Calculated properties

cubic Cu$_{3}$Sm$_{3}$Sb$_{4}$ (I-43d) / HSE06 hybrid DFT (remark: 4f moments left out) / net magnetic moment 0.0 μB/atom
monoclinic Nb$_{7}$CoLi$_{24}$O$_{32}$ (Cm) / r2SCAN meta-GGA / net magnetic moment 0.0 μB/atom